Calculated properties

According to LAK on r2SCAN geometries, an O atom (bonded to 1 Ga and 3 Zn; to 1 Ga and 2 Zn without the defect; 3.71 Å from the defect) at an O vacancy holding one H (charge -1; as H on metal; the missing O was bonded to 1 Ga and 2 Zn; nearest metals Ga at 1.6 Å, Zn at 2.4 Å, Zn at 2.8 Å, Zn at 3.3 Å and Ga at 3.3 Å) in low-density a-InGaZnO4 (ρ = 5.53 g/cm³) (remark: such values missed their lab check; a learned potential made the glass; metals trap two of the electrons, and in HSE06 such forms are almost never as stable as charge +1) has a quadrupole coupling C_Q of ¹⁷O of 3.53 MHz.